DFT results

Calculations on BaAuS6 (#2) with r2SCAN+rVV10 yield a band gap pressure coefficient of -45.3 meV/GPa, a computed derivative of the band gap with respect to ln V of 1.10 eV, a computed derivative of the smallest direct gap with respect to ln V of 0.43 eV, a logarithmic volume derivative of the magnetic moment of 0.82 and an incompressibility K of 24.3 GPa.